Calculated properties

* non-crystalline InGaZnO₄ formed by cooling at 3 kelvin per picosecond, O atom (bonded to 2 In and 1 Ga; 3.87 Å from the defect) at an O vacancy holding two H (charge 0; as two H on metals; the missing O was bonded to 2 In and 1 Zn; nearest metals In at 2.0 Å, In at 2.1 Å, Zn at 2.2 Å, Ga at 2.9 Å and Zn at 3.3 Å): r2SCAN (remark: not checked against measurements; a learned potential made the glass; with the core hole its sign may differ) initial-state O 1s binding-energy shift (relative to its element's mean in the defect-free film) -0.22 eV, initial-state O 1s binding-energy shift (relative to the same atom without the defect) -0.04 eV